With r2SCAN+D4, we obtain for a freestanding sheet of antimony tritelluride [R3̄m, no. 166] (2L) an ionization potential (IP) of 4.69 eV.